Computed values

[r2SCAN] Ag (Fm-3m), in shear on (110) along [1-10], other stresses relaxed: distance between the Ag-Ag neighbours that the load stretches most (at 0% shear strain) = 2.903 Å, distance between the Ag-Ag neighbours that the load stretches most (at 1.4% shear strain) = 2.914 Å, distance between the Ag-Ag neighbours that the load stretches most (at 3.5% shear strain) = 2.932 Å, distance between the Ag-Ag neighbours that the load stretches most (at 7% shear strain) = 2.964 Å, distance between the Ag-Ag neighbours that the load stretches most (at 10.5% shear strain) = 3.000 Å, distance between the Ag-Ag neighbours that the load stretches most (at 12.2% shear strain) = 3.019 Å